Simulation summary

At the transition-state theory on optB88-vdW//r2SCAN+rVV10 level, the reaction Hf(NMe2)4 → C8H23HfN4* + H* (by C-H scission; Hf(NMe2)4 = tetrakis(dimethylamido)hafnium) at a full inhibitor layer of pyridine (bound by pyridine → C5H4N* + ½ H2; 4.7 per nm²) on bare copper(111) (A = 1.48 nm², P = 10 Pa) (remark: not checked against measurements; a product has no bond to the surface, and might desorb; assumes that the H is carried off; the inhibitors move aside, over an unknown barrier; with estimated vibrations) shows a log10 of the net rate per site in s⁻¹ at 150 °C, ignoring competing reactions of -28.7, a log10 of the net rate per site in s⁻¹ at 250 °C, ignoring competing reactions of -24.3 and a log10 of the net rate per site in s⁻¹ at 350 °C, ignoring competing reactions of -21.2.

At the LAK on r2SCAN geometries level, an H atom (neighbours Zn at 1.78 Å (which has 4 O), In at 2.18 Å (4 O); nearest O at 2.37 and 2.42 Å) with the most spin in its sphere at an O vacancy holding two H (charge +1; as two H on metals; the missing O was bonded to 3 In and 1 Zn; nearest metals In at 2.0 Å, Zn at 2.1 Å, In at 2.3 Å, In at 2.5 Å and Zn at 3.6 Å) in a-In–Ga–Zn–O with cation ratio In:Ga:Zn = 2:1:2 (remark: a learned potential made the glass; the structure isn't a minimum in HSE06; this form is never the stable one in HSE06) shows a s-channel spin population in the atom's projector augmented-wave sphere of 0.193 electrons.

At the HSE06 (partly with r2SCAN force constants) + T-matrix and Boltzmann transport level, Se_O in corundum (aluminum oxide) (uncharged defects at 1E20/cm3, mean over crystal directions) (remark: the same calculation in r2SCAN missed its lab check) shows a κ_lat(200 K) of 42.8 W/(m·K), a κ_lat(400 K) of 20.1 W/(m·K) and a κ_lat(600 K) of 13.9 W/(m·K).

According to a collision-limit estimate on ωB97M(2)//PBE0-D3(BJ), the gas-phase reaction Hf(MeCp)(OH)3 → Hf(MeCp)(OH)2 + OH (remark: not checked against measurements) has a log10 of an upper bound on the high-pressure rate constant in s⁻¹ at 200 °C of -39.1, a log10 of an upper bound on the high-pressure rate constant in s⁻¹ at 300 °C of -29.2 and a log10 of an upper bound on the high-pressure rate constant in s⁻¹ at 400 °C of -22.3.

According to transition-state theory on optB88-vdW//r2SCAN+rVV10, the reaction SiMe3(NMe2) → SiMe3* + NMe2* (with further changes of bonds; SiMe3(NMe2) = (dimethylamino)trimethylsilane) on bare C54-TiSi2(001) (1.57 nm² cell, gas at 10 Pa) (remark: r2SCAN+rVV10 missed its lab check on sticking probabilities; includes a rearrangement of the surface; the slab has a lower form) has a log10 k_fwd (k_fwd in s⁻¹, adsorbed reactant) at 250 °C of 1.7.

At the LAK on r2SCAN geometries level, an In atom (with a share of the trapped electrons; neighbours O at 2.10, 2.20 and 2.21 Å; nearest metal In at 2.86 Å; 1.7 Å from the defect) at an O vacancy holding one H (charge -1; as H on metal; the missing O was bonded to 1 In, 1 Ga and 2 Zn; nearest metals In at 1.7 Å, In at 2.1 Å, Zn at 2.2 Å, Ga at 2.7 Å and Zn at 3.2 Å) in a-In–Ga–Zn–O with cation ratio In:Ga:Zn = 1:1:2 (remark: such values missed their lab check, which had only other elements; a learned potential made the glass; metals trap two of the electrons, and in HSE06 such forms are almost never as stable as charge +1; includes a lasting rearrangement of the glass) shows a ¹¹⁵In quadrupolar coupling constant C_Q of -258 MHz and a quadrupolar asymmetry parameter η_Q of 0.46.

At the r2SCAN+rVV10 level, a Pca2_1 HfO2 (001) slab in vacuum (4 cation layers) (polar axis [001], (1×2) surface cell of 52 Å², 1 O²⁻ per cell transferred from the P− to the P+ surface, signs refer to the as-cut polarization) (remark: not checked against measurements) shows a bulk energy difference ΔE, parent phase minus monoclinic (P21/c) phase of 44.8 meV per cation.

According to PBEsol, the perovskite polymorph of SrHfO3 ((001) film, -3% epitaxial strain, I4/mcm phase, pseudocubic a ≤ b, monodomain, at constant strain and T = 0 K) (remark: not checked against measurements; its symmetry isn't settled) has a mean static relative permittivity of 27.6, a static out-of-plane permittivity of 30.7, a static relative permittivity along the a axis of 26.1, a b-axis static k value of 26.1 and a static ε_r along c of 30.7.

At the r2SCAN+rVV10//rev-vdW-DF2 level, the reaction CHCHC(CCH)CHC* → CHCC(CH)CHC* + CH* on Ru(10-15) (remark: not checked against measurements) shows a reaction energy E_rxn, non-interacting separate adsorbates of -0.12 eV.

According to HSE06 on r2SCAN geometries, a Zn atom (bonded to 5 O at 1.90 to 2.43 Å) in amorphous In-Ga-Zn oxide (In:Ga:Zn = 1:4:1) (defect-free, quenched sample 2) (remark: such values missed their lab check; a learned potential made the glass) has a ⁶⁷Zn quadrupole coupling constant (C_Q) of -8.2 MHz.

According to r2SCAN+rVV10, SiHMe3 adsorbed on bare cubic TaN(100), distorted (intact molecule, surface coverage 0.65 nm^-2) (remark: the thin slab distorts; the surface is metastable, as it has a lower form; at best metastable, as a reacted form is lower in r2SCAN+rVV10) has a Bader net charge on the adsorbed molecule or its fragments of 0.01 e and an adsorption-induced work function change of -0.58 eV.

According to r2SCAN+rVV10, one In adatom on free-standing monolayer 1H-MoS2 with one Mo replaced by Nb (adsorption geometry, 81-atom sheet under periodic boundary conditions) has a highest occupied level relative to vacuum on the atom side of -5.70 eV and an energy of the lowest unoccupied state referenced to the atom-side vacuum level of -3.96 eV.